Within DD-PBE0 on HSE06 geometries, yttrium incorporated on the zirconium sublattice (YZr) in ordered Hf0.5Zr0.5O2 (space group #7) (polar orthorhombic phase, Hf and Zr in alternate (001) planes, charge +1, spin 1, about C1 symmetry) (remark: a lower, rearranged state exists) is found to have a net spin on all the Hf atoms of -0.04 electrons, a net spin on all the O atoms of 2.07 electrons, a net spin on all the Y atoms of -0.01 electrons and a net spin on all the Zr atoms of -0.03 electrons.

In on Hf's site next to Sn on Hf's site in monoclinic HfO2 (space group P21/c) (charge 0, spin 1/2, about C1 symmetry) was studied in r²SCAN on HSE06 geometries (remark: a lower, rearranged state exists), where its net spin on all the Hf atoms equals -0.04 electrons, its net spin on all the In atoms equals -0.01 electrons, its net spin on all the O atoms equals 1.04 electrons and its net spin on all the Sn atoms equals 0.00 electrons.

Within r²SCAN on HSE06 geometries, Hf on Zr's site next to interstitial O in monoclinic ZrO2 (space group P21/c) (charge -1, spin 1/2, about C1 symmetry) (remark: this charge is never the stable one) is found to have a net spin on all the Hf atoms of -0.01 electrons, a net spin on all the O atoms of 1.04 electrons and a net spin on all the Zr atoms of -0.04 electrons.